r²SCAN predicts that CuAg2SrF8 [I-4] has a volume per atom of 13 Å³/atom.

HSE06 gives MoHf2Se6 [C2/m] a theoretical E_gap of 0.0 eV.

GGA-PBEsol predicts that LiTiPtGa [F-43m] (remark: without LO-TO splitting) has a maximum zone-center phonon frequency (no LO-TO splitting) of 421 cm-1.

HSE06+D3 gives LaFCl2 [R3m] (at 4 gigapascals) (remark: doubtful: two programs disagree under rev-vdW-DF2) a theoretical E_gap of 5.5 eV.

r²SCAN gives WScO4 [I41/a] a formation energy from the elements of -2.8 eV atom⁻¹.

r²SCAN predicts that Ga2AgS3Br [Cm] has a Hill shear modulus of 16.93 GPa, a polycrystalline Young's modulus (Hill) of 44.16 GPa, a Poisson's ratio (Hill) of 0.304, a polycrystalline longitudinal elastic wave velocity vl of 3.782 km s⁻¹ and a transverse elastic wave velocity in the polycrystal of 2.006 km s⁻¹.

r2SCAN+rVV10 gives SnCuSi2O6 [R-3] a density of states within about 0.4 eV of the Fermi energy of 0.241 states/eV per atom.

PBEsol+DMFT gives ZrMnY2S6 [R3] (biaxial ε∥ = -1.6%, (10-10) plane) a largest screened d-shell local moment in the paramagnetic phase of 4.740 Bohr magnetons and a maximum equal-time d-shell moment of 4.768 Bohr magnetons.

r²SCAN gives C5FeSe5 [C2/c] a directionally averaged hole effective mass (harmonic mean) of 1.204 mₑ.

rMS-RPBEl gives Pt6MnCr [P4/mmm] a volume per atom of 15 Å³/atom.

GGA-PBEsol gives Al2InP2Sb [Cm] a volume per atom of 25 Å³/atom.

r2SCAN-L predicts that FePt3Pd8 [P2/m] has a density of states within about 0.4 eV of the Fermi energy of 1.227 states/eV per atom, a spin polarisation near the Fermi level of -15.39 % and a maximum spin magnetic moment on a single atom of 3.323 Bohr magnetons.